DFT results

At the r²SCAN level, boron at a Σ5 (001) twist grain boundary in face-centered cubic copper (interstitial impurity, 1.56 impurity atoms per nm²) (remark: the solute changed the boundary's structure) shows a shortest B–Cu interatomic distance of 2.12 angstrom, a boron solute charge by Bader partitioning of -0.39 e and a normal expansion relative to the clean grain boundary of 0.05 angstrom.